Crystal & Symmetry & Case & Functional & Remark & Electron effective mass m* [m_e] \\
\hline
ordered Ga$_{0.2}$Al$_{0.8}$P$_{0.2}$As$_{0.8}$ & #44 & - & r2SCAN-L & doubtful & 0.29 \\
beryllium telluride (BeTe) & #216 & -1.2% uniaxial strain along [110] & GLLB-SC & - & 0.36 \\
BaMgAsO4F & C2/c & - & mBJ & - & 0.61 \\
ordered PbZnSe$_{0.5}$Te$_{1.5}$ & #156 & - & r2SCAN-L & - & 0.45 \\
C$_7$H$_{16}$F$_3$NO$_3$S & #2 & at 1 GPa & r2SCAN+D3(BJ) & - & 1.09 \\
CaGeTe$_2$ & #123 & - & LDA & - & 0.11 \\
LiEuTeF & #129 & - & PBEsol & doubtful & 0.35 \\
Ag$_2$PbS$_2$ & #141 & - & HLE17 & - & 0.29 \\
NiPtZr$_2$Si$_2$ & #160 & - & LDA & - & 1.48 \\
ordered ZnSe$_{0.5}$Te$_{0.5}$ & #156 & - & r2SCAN & - & 0.13 \\
Au$_2$AgCsSe$_2$ & #12 & - & MS1 & doubtful & 0.40 \\
ZnHgCdS$_3$ & #156 & - & PBEsol & - & 0.07 \\
AlInS$_2$Se & #36 & +3% biaxial strain in the (010) plane & r2SCAN+D3(BJ) & - & 0.26 \\
PbTi2SnO6 & Fm-3m & - & mBJ & doubtful & 0.83 \\
Pb₃STeSe & C2/m & - & r2SCAN & doubtful & 0.16 \\
AlSrGeH & #156 & - & LDA & - & 0.22 \\